Hf1 La1 Sb1 (I4/mmm) by r²SCAN+rVV10 -> energy of formation -0.84 eV/atom
In6 Sn1 (R-3) by r2SCAN -> energy of formation 0.02 eV/atom
Cs2 Na1 Sb2 Sc1 (Ibam) by r²SCAN+rVV10 -> energy of formation -0.85 eV/atom
Mg3 Pd5 (Pbam) by r2SCAN -> energy of formation -0.63 eV/atom
Bi1 F6 Mn1 Rb1 (P312) by r²SCAN+U -> energy of formation -2.77 eV/atom
Ag1 Li1 Se1 (Fddd) by r2SCAN -> energy of formation -0.76 eV/atom
ordered TiGe0.25Si1.75 (I2_12_12_1) by r2SCAN -> energy of formation -0.50 eV/atom
Co2 Fe1 Ga1 N1 (P4/mmm) by r2SCAN -> energy of formation -0.08 eV/atom
Rb4Nb2OS10 (Pca21) by r²SCAN+rVV10 -> energy of formation -1.24 eV/atom
Al10 Hf1 Ru2 (Cmcm) by r2SCAN -> energy of formation -0.48 eV/atom
Ni4 Sb4 Ti1 Zr2 (I-42m) by r2SCAN -> energy of formation -0.68 eV/atom
Ca3Pt8Cu (R3m) by r2SCAN -> energy of formation -0.77 eV/atom
Au1 Pt1 Zr1 (I4mm) by r2SCAN -> energy of formation -0.96 eV/atom
FrGaS2 (C2/c) by r²SCAN+rVV10 -> energy of formation -1.23 eV/atom
Ir5 Y6 Zn1 (Immm) by r2SCAN -> energy of formation -0.80 eV/atom
Au3 La3 Ni1 (Imm2) by r2SCAN -> energy of formation -0.75 eV/atom